[ωB97X-D3(BJ)] the transition state of the gas-phase oxidative addition CuCl + SiH2Cl2 → CuH(SiHCl2)Cl, triplet path: r_Si–H (breaking bond) = 1.57 Å, bond order (Mayer) of the Si–H bond undergoing cleavage = 0.57, incipient Cu–Si bond distance = 2.48 Å, MBO(Cu···Si) for the bond being formed = 0.71, incipient Cu–H bond distance = 1.78 Å, MBO(Cu···H) for the bond being formed = 0.26
[ωB97X-D3(BJ)] gaseous SiH3Ph⁺, doublet, cation of: phenylsilane: silicon–hydrogen distance (centre to ligand) = 1.476 Å, silicon–carbon distance (centre to ligand) = 1.905 Å, smallest ∠(C–Si–H) = 105 degrees, maximum bond angle θ(C-Si-H) = 108 degrees, smallest angle between two Si–H bonds at the same Si atom = 111 degrees, maximum bond angle θ(H-Si-H) = 114 degrees